Formula, System, Method, Remark, Energy difference from the preferred form (site symmetry 1) [eV], ⟨dNN⟩ around Ta [angstrom], Length of the shortest bond to tantalum [angstrom], Longest bond distance from Ta to its first coordination shell [angstrom], Shift of Ta away from its nominal lattice site [angstrom], Supercell magnetic moment per dopant atom [μB]
Zn2SnO4 (P4122) with Ta on 12.5% of the Zn sites (3.1×10²¹ cm⁻³), "periodic array of neutral dopants, site beside 6 O, at the undoped r2SCAN lattice, a competing form, site symmetry 2", r2SCAN, not checked against measurements, 0.33, 2.052, 1.980, 2.101, 0.00, 0.95